DFT results

Compound	Space group	Functional	Result
C12H17MnN3	No. 2	r²SCAN+rVV10	average QTAIM charge of N -1.32 e; average QTAIM charge of H 0.02 e; average QTAIM charge of Mn 1.36 e; average QTAIM charge of C 0.19 e
C15H6F4INO	No. 4	r²SCAN+rVV10	average QTAIM charge of C 0.31 e; average QTAIM charge of H 0.07 e; average QTAIM charge of O -1.18 e; average QTAIM charge of N -1.33 e; average QTAIM charge of I 0.19 e; average QTAIM charge of F -0.68 e
MnGa2Se3S	No. 1	r2SCAN meta-GGA	average QTAIM charge of Mn 1.16 e; average QTAIM charge of Ga 1.14 e; average QTAIM charge of Se -0.82 e; average QTAIM charge of S -0.98 e
HfTa4B6	No. 65	r2SCAN meta-GGA	average QTAIM charge of Hf 1.72 e; average QTAIM charge of Ta 1.15 e; average QTAIM charge of B -1.05 e
CaPd6Ge4	P-6m2	r2SCAN meta-GGA	average QTAIM charge of Ca 1.41 e; average QTAIM charge of Pd -0.38 e; average QTAIM charge of Ge 0.22 e
Sr3Au8Al3	No. 12	r2SCAN meta-GGA	average QTAIM charge of Sr 1.45 e; average QTAIM charge of Au -1.20 e; average QTAIM charge of Al 1.76 e
Zn4MnOS4	No. 8	r2SCAN meta-GGA	average QTAIM charge of Zn 1.04 e; average QTAIM charge of Mn 1.21 e; average QTAIM charge of O -1.26 e; average QTAIM charge of S -1.03 e
Sr2Pd6BP	No. 166	r2SCAN meta-GGA	average QTAIM charge of Sr 1.41 e; average QTAIM charge of Pd -0.40 e; average QTAIM charge of B 0.07 e; average QTAIM charge of P -0.48 e
IrSiTe	No. 14	r2SCAN meta-GGA	average QTAIM charge of Ir -1.16 e; average QTAIM charge of Si 1.17 e; average QTAIM charge of Te -0.01 e
Ba6MgIn3	No. 11	r2SCAN meta-GGA	average QTAIM charge of Ba 0.95 e; average QTAIM charge of Mg -1.08 e; average QTAIM charge of In -1.55 e
parkerite-type Ni3Bi2S2	-	r2SCAN meta-GGA	average QTAIM charge of Ni 0.14 e; average QTAIM charge of Bi 0.50 e; average QTAIM charge of S -0.71 e
K2CaSi4O10	No. 2	r2SCAN meta-GGA	average QTAIM charge of K 0.88 e; average QTAIM charge of Ca 1.63 e; average QTAIM charge of Si 3.33 e; average QTAIM charge of O -1.67 e